Calculated properties

HISS predicts that O-site N near the a-HfO2/a-InGaZn4O7 interface (at a depth of 2.8 Å in amorphous HfO2 from interface 2, with 3 Hf and 1 Zn nearest neighbors) (remark: one site in one model; includes a wider rearrangement of the stack; not converged with the cell's size; the same calculation in HSE06 missed its lab check) has a Fermi level above the amorphous InGaZn4O7 VBM at which charge states +5 and +2 have equal formation energy of 2.33 eV, a Fermi level above the amorphous InGaZn4O7 VBM at which charge states +2 and +1 have equal formation energy of 2.58 eV and a Fermi level above the amorphous InGaZn4O7 VBM at which charge states +1 and -1 have equal formation energy of 2.61 eV.